PBE run on hexagonal LaZn₃C₂ in P6/mmm (remark: doubtful) finished: density of states within about 0.2 eV of the Fermi energy = 0.382 states/eV per atom